r²SCAN with spin-orbit coupling run on Tl₂CuZnScTe₄ [R3m], temperature: 600, doping: 19 finished: electron conductivity effective mass at 600 K and a carrier concentration of 10¹⁹ cm⁻³ = 1.37 mₑ, (S²σ)_max for electron doping (CRTA, τ = 10 fs, T = 600 K) = 32.2 μW/(cm K²), n-type PF_max (best axis, 600 K, τ = 10 fs) = 43.3 μW/(cm K²), conductivity effective mass m*c for 10¹⁹ cm⁻³ p-type doping at 600 K = 0.45 mₑ, maximum p-type power factor at 600 K (τ = 10 fs) = 7.8 μW/(cm K²), doping-optimized p-type power factor along the most favorable axis at 600 K for a 10 fs scattering time = 11.1 μW/(cm K²)